Simulation summary

At the DD-RSH-CAM + a hydrogenic model with r²SCAN's band mass level, interstitial Li in Al2SbAs (space group P-4m2) (an ordered alloy) (remark: a lower state may be missing; spin-orbit coupling matters here, and is left out; this method missed its lab check) shows a (0/+) CTL above the VBM of 1.40 eV and a (0/+) CTL below the CBM of 0.02 eV.
According to PBEsol ΔSCF on r²SCAN+rVV10 geometries, a Cl atom (bonded to 2 In of the surface) of reacted Cl2 (split into Cl (on O) and Cl (on In)) on adsorbate-free In2O3(111) in the bixbyite structure (coverage = 0.56/nm2) (remark: not checked against measurements; other products may be lower) has a ΔBE(Cl 2p3/2) vs. Cl bonded to Cl in Cl2(g) of -4.37 eV.
At the HSE06 ΔSCF level, a Ga atom (bonded to 3 N at 1.86 to 1.87 Å; 2.4 Å from the defect's centre; 4.3 Å into the GaN from the interface at the N face (000-1) of GaN) at an N vacancy (charge +3; 3.6 Å into the GaN from the interface at the N face (000-1) of GaN) in a stack of Al0.25Ga0.75N/GaN(0001) with the Al0.25Ga0.75N coherently strained to the substrate (remark: atoms' shifts narrowly missed their lab check; one small model of the interface; the alloy is an ordered stand-in) shows a ΔE_B(Ga 2p) with respect to the mean E_B inside the GaN without the defect of 1.94 eV.
According to DFT-HSE06, P on O's site in β-Ga2O3 (space group C2/m) (on the O site with 3 Ga neighbours at a mean 1.91 Å, net spin 1 μB at charge 0 and 0 μB at charge -1) (remark: one charge is never the lowest (negative U); such barriers missed their lab check, and real ones can be far lower) has a classical electron trapping barrier from configuration-coordinate potential energy curves, defect charge 0 before capture of 0.03 eV and a Marcus-theory energy barrier to electron capture, initial charge 0 of 0.03 eV.
According to DFT-PBEsol, the band of the O-C stretch of CH3 bonded to O (2 modes per cell) at the reacting site after the step N-H* + Si(nPr)(OMe)3 → N-Si(nPr)(OMe)2* + MeOH on (0001)-oriented β-Si3N4 with 6.0 NH2 and 6.0 NH surface species per nm² (cell covering 1.5 square nanometres) (remark: such values missed their lab check in r2SCAN+rVV10; the product may have lower forms) has a harmonic band position averaged over modes with intensities as weights of 1090 cm-1.
According to DD-r²SCAN, the B_C-C_i complex in carbon (space group Fd-3m) (lowest-energy configuration for each charge state) (remark: the spin is unsure) has a lowest principal value of the defect elastic dipole, q = -1, Fermi energy at the valence-band maximum (expansion positive) of 21.2 eV, an elastic dipole P_mid (intermediate eigenvalue, positive for outward expansion of the crystal), charge -1, E_F = VBM of 21.9 eV and an elastic dipole tensor, max. principal value (q = -1, E_F at VBM, > 0 for expansion) of 67.2 eV.
According to r²SCAN+rVV10//rev-vdW-DF2, CH2C(O)CHC(CH)O adsorbed on Rh(100) (remark: the same calculation in rev-vdW-DF2 missed its lab check) has an E_form (ref. CH4(g), H2O(g), H2(g)) of 5.00 eV.
At the HISS level, C on Si's site near the interface of nitrided SiO2 on the polar faces of 4H-SiC (5.6 Å into the amorphous SiO2 from interface 2, the C face, (000-1), of 4H-SiC against nitrided SiO2, at a site bonded to 4 O, Fermi level at the VBM of 4H-SiC, against graphite and Si) (remark: one site in one model; not checked against measurements) shows a formation energy (q = 0) of 7.38 eV.
According to transition-state theory on r²SCAN+rVV10, a single Hf atom adsorbed on monolayer hexagonal BN (remark: this method missed its lab check on barriers; only a scale, as the barrier is under 3 kT) has a hop frequency per pathway in the easiest direction at 400 °C of 1.3e+11 s⁻¹.
At the DFT-r2SCAN level, an O atom (bonded to 1 In and 2 Ga; 3.44 Å from the defect) at an O vacancy (charge 0; the missing O was bonded to 1 In and 2 Ga; nearest metals Ga at 1.2 Å, In at 2.2 Å, Ga at 2.6 Å, Ga at 2.8 Å and Ga at 3.5 Å) in In-Ga-O in the amorphous phase (In:Ga at. ratio 1:2) (remark: not checked against measurements; a learned potential made the glass; with the core hole its sign may differ) shows an initial-state oxygen 1s core-electron binding energy minus its mean value in the film without defects of 0.05 eV and an O 1s BE shift (initial state only, same atom, defective minus pristine) of 0.29 eV.
According to DFT-HSE06, the Mn_Si defect in zinc blende Si0.5Ge0.5 (an ordered alloy, charge 0, spin 3/2, about C3v symmetry, nucleus: Si with 4 Ge at 2.38 to 2.40 Å, 3.92 Å from the atom with the most spin, mean of 3 alike) (remark: may be spin-contaminated; sensitive to the k-mesh; the isotropic part lacks core polarization) has a Si-29 contact hyperfine constant of -4.23 MHz and a ²⁹Si anisotropic hyperfine parameter b (with A∥ = a + 2b) of -0.31 MHz.
According to DFT-r2SCAN, the Be_Si-Mg_Si complex in 4H-carborundum (space group P63mc) (Si(k) and Si(k) sites, total magnetization 0 μ_B (q = -2) and 1 μ_B (q = -3), metastable structure at q = -3) (remark: the spin is unsure; the pair isn't bound at some charges; such values missed their lab check) has an emission FWHM at 0 K for electron capture in charge state -2 of 0.37 eV and a PL band width W(0 K) for hole capture by the -3 state of 0.30 eV.
At the RPBE on r²SCAN geometries level, In on Zr's site in amorphous Ru50Zr50 (mean over sites) (remark: not checked against measurements; a learned potential made the glass; only 1 site gave a value; sites were chosen for an easy hop of the host's atom) shows an attractive interaction energy with a neighbouring Zr vacancy (negative if repulsive) of 0.10 eV and a vacancy-mediated migration barrier into an adjacent Zr vacancy of 0.27 eV.
According to ωB97X-D3(BJ), the transition state of the gas-phase silylation Ir(acac)3 + SiH4 → Ir(SiH3)(acac)2 + Hacac (singlet path; Hacac: acetylacetone (enol), acac: acetylacetonate) has an imaginary frequency ν‡ (absolute value) of 790 cm-1, an Ir···H separation in the additional bonding contact between the reactants of 1.73 Å, an Ir-H MBO (additional reactant–reactant bond) of 0.41 and a Σq_Hirshfeld (atoms of reactant 1) of 0.02 e.
At the HISS level, the C_La defect in A-type lanthanum sesquioxide (total magnetic moment 1 μB for q = -2 and 2 μB for q = -3, metastable configuration at q = -3) (remark: it has rearranged away from the named sites; one charge is never the lowest (negative U); the same atoms are lower as another defect; such values missed their lab check) shows a vertical defect-to-conduction-band transition energy, initial charge -3 of 1.40 eV.
According to RPBE on rescaled r²SCAN geometries, a free-standing 1.25 nm thick (0001) film of Pd2Si (space group P-62m) (7 atomic layers, both faces Pd/Si-terminated and cut 1.75 Å above the next Pd/Si layer) (remark: not checked against measurements) has an excess energy with respect to bulk at 0 K with diamond-cubic silicon as the reference for surplus atoms of 0.152 eV atom⁻¹ and a 0 K surface excess energy per nominal area with a diamond-cubic silicon reservoir for off-stoichiometric atoms of 1.04 J/m^2.
According to PBEsol ΔSCF on r²SCAN+rVV10 geometries, an O atom (bonded to Ru, and to 2 Hf of the surface; one of 2 alike) of intact adsorbed RuO4 on clean m-HfO2(001) (coverage = 0.95/nm2) (remark: its lab check passed, but had no case like this; the surface is metastable, as it has a lower form; a bond of the surface opens) has an O 1s binding energy (referenced to the vacuum level of the adsorbate-free surface, calibrated to one measured line) of 536.63 eV and an O 1s core-level shift with respect to the substrate line of 0.45 eV.
According to ωB97M-V//ωB97X-D3(BJ), the gas-phase dissociation LaCl2(NHtBu)⁺ (rearranged) → LaCl2 + NHtBu⁺ (rearranged) (remark: not checked against measurements) has an E_diss at 0 K of 1.21 eV.
According to r²SCAN+rVV10, the reaction Si-H + HCl → Si-Cl + H2 of one molecule with one Si-H bond in hydrogenated amorphous silicon, with 10% H (modelled as H12Si108) (mean over 3 typical bonds) (remark: barely checked against measurements; a learned potential made the glass; some cells of the glass have a lower form; probably about 0.2 eV too low, to judge by coupled cluster on molecules) has an E_TS (vs. free gas + empty glass) of 1.29 eV.
At the r²SCAN ΔSCF level, a Ti atom (bonded to 4 N at 2.02 to 2.11 Å and 1 O at 2.11 Å; 3.0 Å from the defect's centre; in the electrode's outer plane that the polarization points towards) at a Ti vacancy (in the electrode's outer plane that the polarization points towards) in a stack of orthorhombic Hf0.5Zr0.5O2 capacitor with TiN(111) electrodes (remark: atoms' shifts narrowly missed their lab check; one small model of the interface; atoms move off their sites; the stack's own moments are left out) shows a Ti 2p3/2 CEBE (zero at E_F, scale calibrated to one measured line) of 454.58 eV and a Ti 2p core-electron binding energy (CEBE) minus its mean inside the electrode without the defect of -0.54 eV.
According to RPBE//rev-vdW-DF2, the surface reaction SiH2Cl2* → SiHCl2* + H* on CsCl-type RuSi (110), Ru/Si-terminated, carrying 7.2 Cl per nm² beforehand (0.97 nm² of surface per periodic cell) (remark: the layer rearranges into a higher form than its reference, and a lower one may exist; an adsorbed state may be short-lived; the surface itself rearranges) has a reverse activation barrier from the separately adsorbed products of 0.15 eV.
At the RPBE-D3//r²SCAN+rVV10 level, Ru(EtCp)2 adsorbed on bare Ge(100), with buckled dimers (p(2×2)) (coverage 0.78 × 10¹⁴ cm⁻², molecular state) (remark: the same calculation in r2SCAN+rVV10 missed its lab check; partly dissociated, with a bond stretched by over 18%) shows a binding energy to the surface (negative if bound) of -0.99 eV.
At the PBEsol ΔSCF on r²SCAN geometries level, a Pt atom (bonded to 1 H at 1.58 Å and 9 Pt at 2.68 to 3.08 Å; bonded to the added H; in the electrode's outer plane) at H on O's site (1.7 Å into the monoclinic HfO2(010) from the electrode's outer plane) in a stack of monoclinic HfO2(010) between platinum(111) electrodes (remark: atoms' shifts narrowly missed their lab check; one small model of the interface) shows a ΔBE (Pt 4f, same atom, with defect minus without) of 0.36 eV, a contribution of initial-state effects to the platinum 4f XPS shift compared with the same atom without the defect of 0.10 eV and a final-state contribution to the Pt 4f core-level shift relative to the same atom without the defect of 0.26 eV.
According to DFT-r2SCAN, wz-GaN:Li,Zr with 8.33% Li and 16.7% Zr as percentages of all cation sites (fully relaxed, one Ga36Zr8Li4N48 SQS, uniform switching through the layered hexagonal (P6_3/mmc) structure) (remark: not checked against measurements) has a barrier height for polarization switching of 270.1 meV per formula unit, an energy difference between the reversed and initial states at fixed dopant positions of 3.1 meV per formula unit and a half the switched polarization along c of 121.6 μC/cm2.
According to r²SCAN+rVV10, a surface Mo atom (bonded to 10 Mo, and to 2 F of the adsorbate; level with the adsorbate-free surface's top heavy atom; one of 2 alike) beside reacted SF4 (split into S (on Mo) and 4 × F (on Mo)) on bare Mo(110) slab (coverage = 0.89/nm2) (remark: other products may be lower) has a Mo-Mo bond length (min) of 2.61 Å, a largest bonded Mo–Mo distance of 3.24 Å, a d_min(Mo_surf–F_ads) of 2.28 Å and a d_max(Mo–F) to the adsorbate of 2.29 Å.
At the DFT-r2SCAN level, an extra Rh atom in amorphous ZnSnO3 (charge -1, mean over cells' lowest sites) (remark: this method missed its lab check; a learned potential made the glass; charge or spin leaves the guest in some cells) shows a shortest Rh–X distance (X = any atom) of 2.01 Å.
According to HSE06-D3(BJ)//r²SCAN+rVV10, the etch step (*Si)2(*SiCl)CCl + HCl(g) → (*Si)2CHCl + *SiCl2 (HCl breaking the C-Si dimer bond; C in place of the reacting Si atom) on Cl/Si(100)-(2×1) with Cl-Si-Si-Cl dimers (computational cell spanning 1.18 nm² in the surface plane) (remark: r2SCAN+rVV10 missed its lab check on barriers; a lower path may exist) has a forward barrier from the adsorbed state of 1.87 eV, an E(TS) − E(separated reactants) of 1.70 eV, a ΔE‡_rev of 3.14 eV and an overall activation barrier ΔE‡ (largest uphill difference between any state and a subsequent one) of 1.87 eV.
At the HSE06 (partly with r²SCAN force constants) + T-matrix and Boltzmann transport level, Br on O's site in ZnInGaO4 (space group R3m) (ordered model, (1 Ga + 3 Zn)-coordinated O site, charge +1, no free-carrier scattering, averaged over directions) (remark: the same calculation in r2SCAN missed its lab check on dopants that give free carriers; the defect's scattering is probably a little low; the real, disordered material conducts heat much less well) shows a lattice thermal conductivity at 300 K for a defect concentration of 1 × 10¹⁷ cm⁻³ of 24.6 W/mK, a lattice component of the thermal conductivity at 300 K with 1 × 10¹⁸ defects per cm³ of 24.5 W/mK, a κ_L at 300 K with 1 × 10¹⁹ defects/cm³ of 23.3 W/mK, a lattice thermal conductivity at 300 K for a defect concentration of 1 × 10²⁰ cm⁻³ of 18.8 W/mK and a phononic thermal conductivity at 300 K with 1 × 10²¹ defects per cubic centimetre of 11.6 W/mK.
According to r²SCAN+rVV10, the etch step (*O)3SiF + Cl2(g) → (*O)2SiClF + *OCl (Cl2 breaking the Si-O back bond) on α-quartz SiO2(10-10) surface with 7.6 vicinal Si-OH groups per nm² (computational cell spanning 1.31 nm² in the surface plane) (remark: the reference surface relaxed to a lower form) has a Si-Cl distance at the transition state (a bond that the reaction forms) of 2.17 Å, a O-Cl distance at the transition state (a bond that the reaction forms) of 2.11 Å, a TS bond distance of the Cl–Cl bond cleaved in the reaction of 2.71 Å, a silicon–oxygen separation in the transition state for the bond that breaks of 1.88 Å and a TS imag. freq. (lower limit) of 414 cm-1.
At the LC-ωPBE-D3(BJ)/SMD//B3LYP-D4 level, the aqueous oxidation of the Si-H bond of Si(NH2)3-H (a cluster model of hydrogen-rich nitride or polysilazane) by H2O2 (3 further explicit waters, etchant at 1 mol/L, an alternative to the lowest path found, multistep oxidation) (remark: this method missed its lab check; the vibrations don't confirm a saddle) shows an activation free energy at 25 °C (largest rise from the reactants or any earlier minimum) of 123.8 kJ/mol.
According to DFT-r2SCAN, Co on Y's site in cubic Y2O3 (space group Ia-3) (on the Y site with 6 O neighbours at a mean 2.28 Å, net spin 3 μB at charge -1 and 2 μB at charge -2, in a metastable form at charge -1) (remark: a real capture probably passes through an excited state; one vibration describes it poorly; the carrier changes its orbital on the way; from an extrapolated curve; such barriers missed their lab check, and real ones can be far lower) has a classical electron trapping barrier from configuration-coordinate potential energy curves, defect charge -1 before capture of 0.14 eV and a Marcus-theory energy barrier to electron capture, initial charge -1 of 0.08 eV.
At the ωB97M-V//ωB97X-D3(BJ) level, the reactant complex of the gas-phase protolysis ScBr3 + HN(CH3)2 → Sc(N(CH3)2)Br2 + HBr (singlet) (remark: not checked against measurements) shows a ΔH_298 with respect to the isolated reactants of -178.2 kJ/mol.